compound & space group & case & method & remark & energy of substitution [eV] \\
\hline
hexagonal ZrBeSi & P6₃/mmc & substitutional Al impurity at the Si site, 1 in 8 & WC & - & 1.35 \\
Ge7Si & Pmn21 & Al substituting for Si, 1 in 4 & r2SCAN+rVV10 & - & 0.17 \\
CuPt-ordered In₀.₅Ga₀.₅As & - & substitutional Pb impurity at the In site, 1 in 7 & GGA-PBEsol & doubtful & 0.98 \\
hcp cesium & - & Ba at a substitutional site, 1 in 36 & PET-OMat-S (machine-learned potential) & - & 0.58 \\
orthorhombic ordered PdGe₀.₅Si₀.₅ & Pmc2₁ & substitutional Ni impurity at the Si site, 1 in 8 & r²SCAN & doubtful: it includes the strain energy of another functional's geometry & 0.85 \\
α-Ga₄GeO₈ & C2/m & substitutional Zn impurity at the Ga site (6-fold site), 1 in 8 & MACE-MPA-0 (machine-learned potential) & - & 2.62 \\
Si2CGe & P3m1 & As substituting for Ge, 1 in 9 & PET-OMAD-S (machine-learned potential) & - & -0.12 \\
Zr2N & P42/mnm & Hf substituting for Zr, 1 in 16 & r²SCAN & - & 0.01 \\
monoclinic CdHg₂Te₃ & C2 & substitutional Mg impurity at the Hg site, 1 in 8 & optB86b-vdW & doubtful: it includes the strain energy of another functional's geometry & -1.43 \\
monoclinic Si₈C₇Ge & Pm & substitutional B impurity at the Si site (site 1 of 8), 1 in 16 & LDA & doubtful: it includes the strain energy of another functional's geometry & 0.74 \\
trigonal SnCd₂Se₂Te & P3m1 & substitutional P impurity at the Se site (next to 3 Cd and 3 Sn), 1 in 8 & GGA-PBEsol & - & 1.05 \\
trigonal Cs₂BaHfS₄ & P-3m1 & substitutional Sc impurity at the Ba site, 1 in 4 & SevenNet-l3i5 (machine-learned potential) & - & -2.01 \\
rhombohedral PbB₂GeO₆ & R-3 & substitutional Si impurity at the B site, 1 in 8 & PET-OMat-S (machine-learned potential) & - & 0.63 \\
tetragonal Ni₂Zn₂SbAs & P4mm & substitutional Ga impurity at the As site, 1 in 4 & LDA & doubtful: it includes the strain energy of another functional's geometry & -0.36 \\
Zn2Al5 & C2/m & Ga substituting for Zn, 1 in 10 & GGA-PBE & - & 0.05 \\
GaInN2 & P3m1 & Zn substituting for In, 1 in 9 & AM05 & doubtful: it includes the strain energy of another functional's geometry & 0.93 \\
trigonal ordered Ga₀.₅Al₀.₅As & P3m1 & substitutional Cd impurity at the Ga site (site 3 of 3), 1 in 9 & GGA-PBE & doubtful: it includes the strain energy of another functional's geometry & 1.11 \\
Li2AgSn & F-43m & Au substituting for Ag, 1 in 8 & rVV10 & doubtful: it includes the strain energy of another functional's geometry & -0.61 \\
trigonal HfSnSSe₃ & P3m1 & substitutional Cl impurity at the S site, 1 in 4 & r2SCAN+rVV10 & doubtful: it includes the strain energy of another functional's geometry & -0.27 \\
4H-silicon carbide & P6₃mc & substitutional Bi impurity at the Si site (site 2 of 2), 1 in 16 & SevenNet-l3i5 (machine-learned potential) & - & 5.63 \\
rhombohedral ordered Ba₀.₇₅Sr₀.₂₅Si₂ & R32 & substitutional Zn impurity at the Si site (site 2 of 2), 1 in 16 & MS2 & doubtful: it includes the strain energy of another functional's geometry & 0.23 \\
monoclinic HfSn₃O₈ & P2/m & substitutional Ga impurity at the Sn site (site 2 of 2), 1 in 6 & PET-MAD-S 1.6 (machine-learned potential) & - & 1.79 \\
LuScO2Br2 & P4mm & Te substituting for Br (8-fold site), 1 in 8 & PBE+D3(BJ) & - & 2.71 \\
monoclinic ordered Ga₀.₅In₀.₅P & C2/m & substitutional As impurity at the P site, 1 in 18 & SevenNet-l3i5 (machine-learned potential) & - & -0.91 \\
alpha-copper indium diselenide & - & substitutional Ga impurity at the In site, 1 in 8 & PBE+D3 & doubtful: it includes the strain energy of another functional's geometry & -0.13 \\
monoclinic Sn₂CGe & Cm & substitutional Al impurity at the Sn site (next to 1 C), 1 in 18 & GGA-PBE & - & -0.85 \\
tetragonal ordered Al₀.₅Ga₀.₅P & P-4m2 & substitutional Si impurity at the Al site, 1 in 8 & GGA-PBE & - & 1.85 \\
hexagonal MoSeTe & P-6m2 & substitutional Sb impurity at the Te site, 1 in 8 & r2SCAN+rVV10 & doubtful: it includes the strain energy of another functional's geometry & 1.15 \\
trigonal WMoS₂Se₂ & P3m1 & substitutional Sc impurity at the Mo site, 1 in 4 & PBE+D3(BJ) & - & 0.31 \\
WMoN2 & P63/mmc & Ti substituting for W, 1 in 8 & WC & doubtful: it includes the strain energy of another functional's geometry & -3.64 \\
rutile-type osmium dioxide & - & substitutional H impurity at the O site, 1 in 16 & vdW-DF-C09 & doubtful: it includes the strain energy of another functional's geometry & 3.52 \\
LiGa3 & Pm-3m & Zr substituting for Li, 1 in 8 & GGA-PBEsol & - & -1.06 \\